Calculated properties

(110)-oriented La₂ScAg surface [P4mm], t_film = 10.0 Å by r2SCAN -> surface energy σ 0.78 J/m²
Ti2Mo2C3 [R-3m] by r2SCAN+SOC -> average DOS within approximately ±0.4 eV of the Fermi level 0.314 states/eV per atom
TaSe₂ [P-6m2], free-standing 2D crystal, 1-layer slab by HSE06+D3(BJ) (remark: doubtful: it includes the strain energy of another functional's geometry) -> enthalpy of formation -0.74 eV atom⁻¹
Y6Rh5Pd [Cmmm], (010) surface, 21.5 Å film by vdW-DF3-opt2 (remark: doubtful: it includes the strain energy of another functional's geometry) -> surface energy σ 1.47 J/m²
MgInBr₃ [Pnma] by HSE06 -> calculated max. energy gap near EF 2.675 eV, calculated energy separation between the highest filled and lowest empty states 2.675 eV
Zn₂SeO₃ [Pn-3m] by mBEEF (remark: doubtful: the cell and its end members may not have kept one structure) -> mixing enthalpy with respect to Fm-3m ZnO₂ and Fm-3m ZnSe₂ 133.7 meV atom⁻¹
Ca₂Nb₃O₈ [C2/m] by r2SCAN+rVV10 (remark: doubtful: a missing or small moment may come from starting with too little spin, or none) -> average DOS within approximately ±0.4 eV of the Fermi level 0.274 states/eV per atom
gunningite (H₂ZnSO₅), neutral sulfur vacancy defect (Vac_S), 36-site supercell by optB88-vdW -> total spin moment ms of the cell 6 μB, highest spin magnetic moment among all atomic sites 1.483 μB